Crystal & System & Functional & Remark & Result \\
\hline
a-In–Ga–Zn–O with cation ratio In:Ga:Zn = 1:1:2 & O atom (neighbours Zn at 1.94 Å (which has 4 O), In at 2.13 Å (5 O), In at 2.27 Å (4 O), In at 2.38 Å (5 O); 3.78 Å from the defect) at an O vacancy (charge 0; the missing O was bonded to 2 In and 1 Ga; nearest metals In at 2.0 Å, In at 2.4 Å, Ga at 2.6 Å, Zn at 3.1 Å and In at 3.8 Å), broadening width 1 eV, energies corrected to reproduce the experimental peak in ZnO & r²SCAN with half a core hole & such values missed their lab check; a learned potential made the glass & onset of the O K-edge absorption (where the cross-section reaches 0.25 Mb) 530.89 eV; centroid of the O K-edge absorption (over 528 to 548 eV) 538.15 eV; peak energy of the O K-edge absorption (1st of 4 peaks) 532.5 eV; peak energy of the O K-edge absorption (2nd of 4 peaks) 534.5 eV; peak energy of the O K-edge absorption (3rd of 4 peaks) 537.4 eV; peak energy of the O K-edge absorption (4th of 4 peaks) 546.1 eV \\
appearance of F⁺ from gaseous NbF$_{3}$Cl$_{2}$ under electron impact (co-products: NbF$_{2}$Cl$_{2}$ + 2 e⁻) & - & ωB97M-V//ωB97X-D3(BJ) & not checked against measurements & thermochemical threshold energy at 0 K 22.20 eV \\